First-principles data

Crystal, Case, Method, Remark, ΔG(separated reactants → reactant complex) at 25 °C [kJ mol⁻¹], "G_rel of the 1st TS (forming Si–O bond, 25 °C, zero at separated reactants) [kJ mol⁻¹]", Relative free energy ΔG of the adduct IM1 at 25 °C (separated reactants taken as zero) [kJ mol⁻¹], Free energy of the second transition state (Si–Ge bond breaking and hydrogen transfer) with respect to the isolated reactants at 25 °C [kJ mol⁻¹], "ΔG(IM2) relative to isolated reactants (bond cleaved, new group on central atom, T = 25 °C) [kJ mol⁻¹]", Free energy of the third transition state (2 hydrogen transfers) relative to the isolated reactants at 25 °C [kJ mol⁻¹]
"Si(GeH3)(OH)2–GeH3 + H2O (aqueous Si–Ge cleavage assisted by H3PO4, SiGe cluster model)", "3 further explicit waters, etchant at 1 mol/L, associative path", ωB97M-V/SMD//B3LYP-D4, this method missed its lab check, 24.0, 69.9, 67.4, 86.0, 66.4, 74.8